Computed values

According to DD-RSH-CAM, a Cu interstitial defect (Cu(i)) in GaAlSb2 (P-4m2) (an ordered alloy) has a Cu–Ga nearest-neighbour bond length for charge +1 of 2.59 Å and a Cu–Ga nearest-neighbour bond length for charge 0 of 2.66 Å.